DFT results

In2O3 (Ia-3) with Zr on 1.56% of the In sites (4.8×10²⁰ cm⁻³) (periodic array of neutral dopants, site beside 6 O, at the undoped r2SCAN lattice, site symmetry 2, no spin-orbit coupling) was studied in r2SCAN (remark: not checked against measurements; another form is close in energy, and other methods may prefer it), where its E<sub>F</sub> − E<sub>C</sub> equals 0.825 eV.
Within r²SCAN+rVV10, polar orthorhombic (Pca21) Hf0.5Zr0.5O2 with Sn on 6.25% of the cation sites (clamped to the polar phase's (111) plane at -2% biaxial strain, in its own lowest orientation, one quasi-random Hf15Zr15Sn2O64 cell) is found to have an average Bader charge per Sn atom of 2.62 e, an average Bader charge per Hf atom of 2.73 e, an average Bader charge per Zr atom of 2.69 e and an average Bader charge per O atom of -1.35 e.